Simulation summary

formula; case; functional; remark; result
first intermediate in the aqueous cleavage of the Si-O bond of Si(NH2)3-OSiH3 (a cluster model of silicon oxynitride) by HF; "3 further explicit waters, etchant at 1 mol/L, associative path; at this point: adduct"; ωB97M-V/SMD//B3LYP-D4; -; "bond order (Wiberg) of the Si–O linkage to the departing fragment 0.64; intrinsic atomic orbital (IAO) charge on the Si center 1.76 e; leaving O atom charge (IAO) -1.03 e"
Si(100)-(2×1), with one H on each dimer atom; "reaction Ru(C6H6)(chd) → RuC12H14(H)* (in which its Ru-C bond parts, with what it took from the surface in brackets; Ru(C6H6)(chd) = (benzene)(1,3-cyclohexadiene)ruthenium), 1.18 nm² cell"; HSE06-D3(BJ)//r2SCAN+rVV10; "r2SCAN+rVV10 missed its lab check on barriers; a lower path may exist"; "activation barrier from the adsorbed state 1.51 eV; saddle-point energy relative to the isolated reactants 0.80 eV"